Computed values

According to RPBE, a single Co adatom at a close-packed step of Ag(100) (remark: the same calculation in r2SCAN+rVV10 missed its lab check on barriers) has an upper-terrace surface diffusion activation energy, hop mechanism of 0.564 eV, a hopping activation energy along the base of the step of 0.368 eV, a step-descent barrier by hopping, from the upper step edge of 0.685 eV, a saddle-point energy for hopping down the step relative to the terrace-diffusion saddle point of 0.157 eV, a step-down diffusion barrier via atomic exchange, relative to the upper-edge site of 0.206 eV and a step-edge (Ehrlich–Schwoebel) barrier for interlayer exchange, descent saddle minus terrace saddle of -0.323 eV.
According to RPBE, a single niobium adatom at the B-type step edge, with its triangular microfacet, on titanium (0001) (remark: the same calculation in r2SCAN+rVV10 missed its lab check on barriers; the adatom is metastable, as it's lower once it enters or rearranges the surface) has an upper-terrace surface diffusion activation energy, hop mechanism of 0.056 eV, a hopping activation energy along the base of the step of 0.323 eV, a step-descent barrier by hopping, from the upper step edge of 1.408 eV and a saddle-point energy for hopping down the step relative to the terrace-diffusion saddle point of 1.317 eV.